Calculated properties

* Cl2PbSiSr2 (space group C2/c): HISS (remark: doubtful: the cell and its end members may not have kept one structure) mixing enthalpy with respect to Immm Sr3SiCl2 and Immm Pb3SiCl2 -187.0 meV/atom